{"formula": "CuInTe2", "sg": "C2/m", "xc": "DFT-PBE", "shortest interatomic distance [Å]": 2.778}
{"formula": "Hf5NbC6 (hafnium niobium carbide)", "sg": "C2/m", "xc": "DFT-PBE", "shortest interatomic distance [Å]": 2.280}
{"formula": "Na4ZrCO6", "sg": "C2", "xc": "DFT-PBE", "shortest interatomic distance [Å]": 1.290}
{"formula": "Au3In2Bi intermetallic", "sg": "C2/m", "xc": "DFT-PBE", "shortest interatomic distance [Å]": 2.936}